Calculated properties

r2SCAN meta-GGA predicts that the 119Sn nuclear gamma resonance (NGR) spectrum of La3Rh4Sn4 in I-43m has a tin isomer shift referenced to SnO2 or CaSnO3 of 1.80 mm/s, a Sn Mössbauer ΔEQ of 1.70 mm/s, a principal EFG component Vzz at the Sn site of -20.5 ×10²¹ V/m² and an EFG asymmetry parameter η at the Sn site of 0.00.
r2SCAN meta-GGA predicts that La5Mg4Ag4 in I4/m has a cell volume per atom of 27.2 Å^3/atom.
r2SCAN+U predicts that Mn3WO6 in R3 has an electron effective mass of 1.80 m0.
r2SCAN+U gives Sr2MnSbO6 in I4/m a shear modulus μ of 78.1 GPa, a Young's modulus E of 200 GPa, a Poisson's ratio of 0.28, a ρ_calc of 5.95 g cm⁻³, a bulk modulus of elasticity of 148 GPa and an AU of 0.30.
r2SCAN meta-GGA predicts that V10Mn in C2/m has a cell volume per atom of 13.2 Å^3/atom.
r2SCAN meta-GGA predicts that La6RhGe2 in P-62m has a volume scaling exponent of the magnetic moment of 11.6 and a bulk modulus of elasticity of 54.4 GPa.
r2SCAN meta-GGA predicts that Cs3Zn2PaO6 in P-3m1 has a valence-band hole effective mass within the ab plane of 1.5 m0 and a c-axis hole effective mass of 7.2 m0.
r2SCAN+rVV10 gives Pa2Br5 in P21/m a cell volume per atom of 29.2 Å^3/atom.